Compound  Symmetry  Case  Method  Remark  Result
SrCa5O6  C2/m, no. 12  -  r²SCAN  doubtful  electron effective mass 0.56 m0
Ru2RhAl3  P-3m1, no. 164  (10-10) surface, slab thickness = 18.2 Å  DFT-LDA  -  calculated band-gap energy 0.00 eV
NbTi2SiC4  P3m1, no. 156  (11-20) surface, slab thickness = 4.9 Å  r²SCAN+SOC  doubtful: it includes the strain energy of another functional's geometry  E_surf 2.01 J/m^2
Sn2HfF8  -  Va_{Sn}^{0} center in a sheet, supercell size: 33 atoms  HSE  doubtful  EA 2.46 eV
Y2NiF8  C2/m, no. 12  (110) surface, slab thickness = 5.5 Å  GGA-PBEsol  -  net spin moment 0.18 μB/atom
InGaBSb3  Imm2, no. 44  (100) surface, slab thickness = 8.3 Å  HSE  doubtful  calculated min. direct gap 0.343 eV
Sc6Sb3AsSe2  C2/m, no. 12  (010) surface, slab thickness = 11.8 Å  vdW-DF-cx  doubtful: it includes the strain energy of another functional's geometry  E_surf 1.14 J/m^2
Nb4AlB  P4/mcc  (101) surface, 3.9 Å film  HSE  -  calculated band-gap energy 0.00 eV